Calculated properties

Within r2SCAN+SOC, the (100) surface of BaAl2Sn2 (P4/nmm) (10.1 Å film) is found to have a work function of 3.7 eV.
Within DFT-PBEsol, a (100) thin film of SnAs (~8 Å thick) is found to have a work function of 4.5 eV.
the Y₂ScGe₂(100) surface (P4/mbm) (10.9 Å slab) was studied in HISS, where its work function equals 3.0 eV.
the Ti₆CSb₂(111) surface (Fm3̄m) (19.1 Å slab) was studied in DFT (LDA), where its work function equals 3.8 eV.
The (110) surface of ScTaRuFe (F-43m) (8.7 Å film) was studied in DFT-r2SCAN, where its work function equals 4.3 eV.
Within DFT-r2SCAN, the Ru₄Ni₃(001) surface (C2/m) (15.2 Å slab) is found to have a work function of 4.7 eV.
the CaMgAu₂(110) surface (P4/mmm) (7.2 Å slab) was studied in HISS+SOC, where its work function equals 3.3 eV.
Within DFT-PBEsol, the Sr₄ZnIn₃(110) surface (P4/mmm) (11.1 Å slab) is found to have a work function of 2.8 eV.
The (010) surface of TaRh2 (Cmcm) (11.9 Å film) was studied in DFT-HSE06, where its work function equals 4.6 eV.
A (0001) thin film of Ni₂Sn₃ (≈12 Å thick, Sn → Al substitution at the outermost Sn sites) was studied in DFT-HSE06, where its work function equals 4.4 eV.
Within r2SCAN+SOC, the CaCu₂Ge(101̄0) surface (P6₃/mmc) (3.6 Å slab) is found to have a work function of 3.3 eV.
the CaPd₂SiP(100) surface (I4mm) (8.2 Å slab) was studied in DFT-PBEsol, where its work function equals 4.2 eV.